{"compound": "RhTe(10-10) on top of AlGaAs₂(100) [zincblende (110)], coincidence cell 3", "method": "r2SCAN+rVV10", "remark": "this method failed a lab check: work of separation", "work of interfacial separation [J/m2]": 0.707}
{"compound": "BaPd(010) on top of Y₂C(0001)", "method": "r2SCAN+rVV10", "work of interfacial separation [J/m2]": 1.13, "shortest distance across the interface [angstrom]": 2.84, "contact potential difference Φ(BaPd) − Φ(Y₂C) [eV]": -1.87}